## grain boundary diffusion of Ge along the Σ5 (310)[001] symmetric tilt grain boundary in fcc Au
PBEsol results
remark: the same calculation in r2SCAN missed its lab check
energy of the pair of substitutional Ge and a vacancy on Au sites above the most stable state of Ge there: 0.14 eV